Simulation summary

rhombohedral ZnIn2Se4 (zinc indium selenide) (R3m, no. 160), on the lattice of ZnIn2S4; HSEsol; computed band-gap energy 1.17 eV; vs observed: unstrained ZnIn2Se4 (defect chalcopyrite, I-4): band gap = 1.82 eV (photoelectric)
AlB3N3Sb (Cm); r2SCAN; electronic DOS in a window of about ±0.2 eV centered on the Fermi energy 0.095 states/eV per atom